When a Zr2InN(0001) (P63/mmc)/Ga2O3(0001) (R-3c) junction is calculated with r2SCAN+rVV10 (remark: this method failed a lab check: work of separation), the W_sep is 2.30 J/m2.

We ran r2SCAN+rVV10 on a TiAl(110) (P4/mmm)/TlBiTe2(10-14) (R-3m) junction (remark: this method failed a lab check: work of separation) and found that its W_sep is 1.67 J/m2.

We ran r2SCAN+rVV10 on a RuSb2(010) (Pnnm)/Ba2TiO4(001) (P21/c) junction and found that its W_sep is 0.55 J/m2, its minimum distance across the interface d_min is 2.00 Å and its interface dipole is 2.05 eV.

We ran r2SCAN+rVV10 on a MnF2(100) (P42/mnm)/K2MgH4(001) (I4/mmm) junction and found that its W_sep is 0.41 J/m2, its minimum distance across the interface d_min is 1.79 Å and its interface dipole is 1.74 eV.

We ran r2SCAN+rVV10 on a ZnSiAs2(110) (I-42d)/MgGeP2(110) (I-42d) junction and found that its W_sep is 1.91 J/m2, its closest atomic contact across the interface is 2.24 Å and its interface dipole is 0.30 eV.

When a WSi2(001) (I4/mmm)/Pd4Se(001) (P-421c) junction is calculated with r2SCAN+rVV10, the W_sep is 4.59 J/m2, the minimum distance across the interface d_min is 2.25 Å and the CPD is -0.17 eV.

When a HfH2(112) (I4/mmm)/NdSb(100) (Fm-3m) junction is calculated with r2SCAN+rVV10, the W_sep is 1.57 J/m2, the minimum distance across the interface d_min is 2.69 Å and the CPD is -0.62 eV.

When a LaSb(100) (Fm-3m)/HfO2(11-1) (P21/c) junction is calculated with r2SCAN+rVV10 (remark: this method failed a lab check: work of separation), the W_sep is 0.83 J/m2.

When R-3m SrZrN2(10-14) on P2/c InNbO4(11-1) is calculated with r2SCAN+rVV10, the W_sep is 1.96 J/m2, the minimum distance across the interface d_min is 1.96 Å and the interface dipole is -2.74 eV.

When a NbPd3(001) (I4/mmm)/CdSe(100) (F-43m) junction is calculated with r2SCAN+rVV10 (remark: this method failed a lab check: work of separation), the W_sep is 2.31 J/m2.

When Cr(110) on top of K-terminated KMgF3(001) (cubic perovskite type) is calculated with r2SCAN+rVV10 (remark: this method failed a lab check: a work of adhesion's change between two substrates), the W_sep is 0.37 J/m2, the effective work of adhesion min(W_sep, 2γ_metal) is 0.37 J/m2 and the Young contact angle θY is 152 °.

We ran r2SCAN+rVV10 on Fd-3m La2Hf2O7(110) on Pm-3m PbTiO3(110) and found that its W_sep is 0.98 J/m2, its minimum distance across the interface d_min is 2.08 Å and its interface dipole is 0.41 eV.

When Nb(110) on top of ZrSiO4(100) (zircon type) is calculated with r2SCAN+rVV10 (remark: this method failed its lab check), the W_sep is 1.71 J/m2, the effective work of adhesion min(W_sep, 2γ_metal) is 1.71 J/m2 and the Young contact angle θY is 108 °.

When a two-layer MnAs2Te4 slab is calculated with r2SCAN+rVV10 (remark: this method failed a lab check: work of separation), the work of separation W_sep is 0.334 J/m2.

We ran r2SCAN+rVV10 on P4/nmm ZrSiS(001) on R-3m SrCeN2(10-14) (remark: this method failed a lab check: work of separation) and found that its W_sep is 0.92 J/m2.

We ran r2SCAN+rVV10 on Pb(111) on top of HfN(001) (rock salt type) and found that its W_sep is 1.51 J/m2, its effective work of adhesion min(W_sep, 2γ_metal) is 0.93 J/m2, its Young contact angle θY is 0 ° and its interlayer distance at the interface is 2.96 Å.

We ran r2SCAN+rVV10 on P63/mmc Pt2B(0001) on Fm-3m PbS(100) (remark: this method failed a lab check: work of separation) and found that its W_sep is 1.59 J/m2.

When a Bi2Ru2O7(111) (Fd-3m)/BN(0001) (P63/mmc) junction is calculated with r2SCAN+rVV10 (remark: this method failed a lab check: work of separation), the W_sep is 0.45 J/m2.

When a Rh(110) (Fm-3m)/TaRu(101) (P4/mmm) junction is calculated with r2SCAN+rVV10, the W_sep is 5.29 J/m2, the minimum distance across the interface d_min is 2.41 Å and the CPD is -0.15 eV.

We ran r2SCAN+rVV10 on a NbP(103) (I41md)/Bi3Se4(0001) (R-3m) junction and found that its W_sep is 0.96 J/m2, its minimum distance across the interface d_min is 2.65 Å and its CPD is 0.06 eV.

When a ZrO2(11-1) (P21/c)/TaON(11-1) (P21/c) junction is calculated with r2SCAN+rVV10, the W_sep is 2.83 J/m2, the minimum distance across the interface d_min is 2.01 Å and the interface dipole is -0.44 eV.

When a Sr(0001) (P63/mmc)/PdCoO2(0001) (R-3m) junction is calculated with r2SCAN+rVV10, the W_sep is 4.73 J/m2, the minimum distance across the interface d_min is 2.22 Å and the CPD is -5.10 eV.

When a MnPt(001) (P4/mmm)/ZrAl3(001) (I4/mmm) junction is calculated with r2SCAN+rVV10, the W_sep is 5.46 J/m2, the minimum distance across the interface d_min is 2.59 Å and the CPD is 0.90 eV.

We ran r2SCAN+rVV10 on an AlInAs2(112) (P-4m2) [zincblende (110)]/WSe2(0001) (P63/mmc) junction and found that its W_sep is 0.25 J/m2, its minimum distance across the interface d_min is 3.42 Å and its interface dipole is 0.05 eV.